First-principles data

compound & case & method & remark & ¹⁷O C_Q [MHz] \\
\hline
amorphous 4:1:1 indium-gallium-zinc oxide & O atom (bonded to 3 In at 2.04 to 2.13 Å), undefected host, quenched structure no. 7 & HSE06 on r²SCAN geometries & such values missed their lab check; a learned potential made the glass & 5.28 \\